Computed values

compound	space group	method	remark	result
rock-salt SnTe	Fm-3m	r2SCAN+rVV10	only rough, in a semimetal	median-to-maximum ratio of the plasma frequencies along the three principal axes 1
Zr2Se2S	Fddd	r2SCAN meta-GGA	-	median-to-maximum ratio of the plasma frequencies along the three principal axes 0.95; solar absorptivity of a planar surface 54 %; visible light transmittance of a film 200 nm thick 1 %; localized surface plasmon resonance quality factor −ε1/ε2 at 555 nm 0.00; power reflection coefficient at 555 nm 21 %; reflectance difference between polarizations at 555 nm 3 points
Rb2AgAu2	Immm	r2SCAN+rVV10	-	median-to-maximum ratio of the plasma frequencies along the three principal axes 0.82; solar absorptivity of a planar surface 52 %; visible light transmittance of a film 10 nm thick 60 %; localized surface plasmon resonance quality factor −ε1/ε2 at 633 nm 0.47; power reflection coefficient at 633 nm 43 %; reflectance difference between polarizations at 633 nm 52 points
PrTbTe2	R-3m	r2SCAN+rVV10	-	median-to-maximum ratio of the plasma frequencies along the three principal axes 1; solar absorptivity of a planar surface 42 %; localized surface plasmon resonance quality factor −ε1/ε2 at 800 nm 2.63; power reflection coefficient at 800 nm 80 %; reflectance difference between polarizations at 800 nm 0 points
LiTiO2	I41/amd	r2SCAN meta-GGA	-	median-to-maximum ratio of the plasma frequencies along the three principal axes 0.90; solar absorptivity of a planar surface 44 %; visible light transmittance of a film 200 nm thick 1 %; localized surface plasmon resonance quality factor −ε1/ε2 at 555 nm 0.59; power reflection coefficient at 555 nm 59 %
HfTaC2	R-3m	r2SCAN meta-GGA	-	median-to-maximum ratio of the plasma frequencies along the three principal axes 0.96; solar absorptivity of a planar surface 44 %; visible light transmittance of a film 10 nm thick 59 %; localized surface plasmon resonance quality factor −ε1/ε2 at 633 nm 0.04; power reflection coefficient at 633 nm 32 %; reflectance difference between polarizations at 633 nm 1 points
Na8CaPd	Cmcm	r2SCAN meta-GGA	-	median-to-maximum ratio of the plasma frequencies along the three principal axes 0.88; solar absorptivity of a planar surface 13 %; visible light transmittance of a film 10 nm thick 75 %; localized surface plasmon resonance quality factor −ε1/ε2 at 633 nm 4.88; power reflection coefficient at 633 nm 88 %; reflectance difference between polarizations at 633 nm 4 points
CaMgCoH6	F-43m	r2SCAN meta-GGA	-	median-to-maximum ratio of the plasma frequencies along the three principal axes 1; solar absorptivity of a planar surface 66 %; visible light transmittance of a film 200 nm thick 18 %; localized surface plasmon resonance quality factor −ε1/ε2 at 555 nm 0.00; power reflection coefficient at 555 nm 8 %